Calculated properties

PdRu6Sn4 (space group P3m1) (at 9 GPa) was studied in DFT-LDA, where its calculated band-gap energy equals 0.00 eV.
Bi4Au3AgO8 (space group Imm2) was studied in DFT-LDA, where its effective mass of electrons equals 0.36 m_e.